Si(100)(2×1) with every dimer capped by NH2 on one atom and H on the other, the NH2 groups all on the same side of the row, recoil ejection of Si from the surface, kick along the outward normal to the Si atom, which has 4 Si-Si bonds to the surface and lies 3.49 Å below the highest atom, 1.18 nm² cell at 0 K, one trajectory after a recoil of 13.48 eV | r2SCAN molecular dynamics | Si height change z(56.91 fs) − z(0): 3.56 Å | Si height change z(67.41 fs) − z(0): 4.01 Å | Si height change z(80.35 fs) − z(0): 4.52 Å | Si height change z(95.35 fs) − z(0): 5.04 Å | Si height change z(109.57 fs) − z(0): 5.50 Å